Task: estimate the HSE06+D3(BJ) result for the neutral O vacancy (V_O) in Ca1 H2 O2 [P-3m1] (45 atoms/cell).
Answer: calculated max. energy gap near E_F 5.745 eV and calculated HOMO-LUMO gap 5.745 eV

Task: estimate the HISS result for Zr2CoNi [P21/m].
Answer: D(E) averaged from about 0.2 eV below to about 0.2 eV above E_F 0.642 states/eV per atom

Task: estimate the HSE06 result for a neutral Pt interstitial in Pt2AgGa [P4/mmm] (32-atom cell).
Answer: D(E) averaged from about 0.4 eV below to about 0.4 eV above E_F 0.217 states/eV per atom

Q: What does TASK give for a Ga dopant on a Ta site (Ga_Ta) in tantalum disilicide [P3112] (1/9 substitution) (remark: doubtful: the average over energy may be far from the value at the Fermi level itself, and can even change the other way)?
A: The D(E) averaged from about 0.4 eV below to about 0.4 eV above E_F is 0.253 states/eV per atom.

Q: What does r²SCAN give for Ca2 Cu2 Ga1(010) [C2/c] (11.1 Å thin film)?
A: The calculated band gap is 0.00 eV.

Task: estimate the r²SCAN result for neutral Y on the Ba site (Y_Ba) (site 1 of 2) in Ba3 Mo1 O9 Y2 [P-3m1] (30 atoms/cell).
Answer: average outward displacement of the defect's nearest neighbors -0.098 angstrom and max. displacement of host atoms 0.204 angstrom

Task: estimate the HSE06 result for a neutral Cu vacancy in NbCuAl2 [P4/mmm] (32-atom cell).
Answer: D(E) averaged from about 0.4 eV below to about 0.4 eV above E_F 0.222 states/eV per atom

Q: What does PBEsol give for a Fe dopant on a Ti site (Fe_Ti) in tistarite (titanium(III) oxide) (1/16 substitution)?
A: The D(E) averaged from about 0.4 eV below to about 0.4 eV above E_F is 0.529 states/eV per atom, the spin polarization around the Fermi energy is -7.59 %, the total spin magnetic moment of the cell is 3.237 Bohr magnetons and the largest local spin magnetic moment μ_spin is 3.001 Bohr magnetons.

Q: What does PBE0 give for Bi5SbTe2S7 [Cm]?
A: The calculated band gap is 1.44 eV.

Task: estimate the r2SCAN+rVV10 result for a B dopant on a N site (B_N) in ε-tricobalt nitride (1/6 substitution).
Answer: D(E) averaged from about 0.4 eV below to about 0.4 eV above E_F 0.903 states/eV per atom, spin polarization around the Fermi energy -65.76 %, total spin magnetic moment of the cell 24.71 Bohr magnetons and largest local spin magnetic moment μ_spin 1.496 Bohr magnetons

Task: estimate the r²SCAN result for a neutral Ca vacancy (next to 12 Al, 3 Ca and 1 Y) in Ca3YAl8 [P3m1] (36-atom cell).
Answer: average outward displacement of the defect's nearest neighbors -0.027 angstrom and max. displacement of host atoms 0.232 angstrom

Task: estimate the r²SCAN result for a vanadium dopant on a Nb site (site 2 of 5) in In1 Mo1 Nb14 [P4/mmm] (1/28 substitution).
Answer: D(E) averaged from about 0.4 eV below to about 0.4 eV above E_F 1.059 states/eV per atom